| formula | system | method | remark | segregation energy relative to a substitutional site in bulk NiSi (negative = favorable segregation) [eV] |
|---|---|---|---|---|
| Mo on the Si site at the (110) twin boundary in MnP-type NiSi | substituting for Si 1.0 Å from the boundary plane, one solute atom per 0.68 nm² | r²SCAN | not checked against measurements | -0.47 |